At the r2SCAN+rVV10 level, polar orthorhombic (Pca21) ZrO2 with In on 6.25% of the cation sites and compensating vacancies on 1.56% of the O sites (clamped to the polar phase's (001) plane at 0% biaxial strain, in its own lowest orientation, one quasi-random Zr30In2O63 cell) shows an average Bader charge per In atom of 2.00 e, an average Bader charge per Zr atom of 2.69 e and an average Bader charge per O atom of -1.34 e.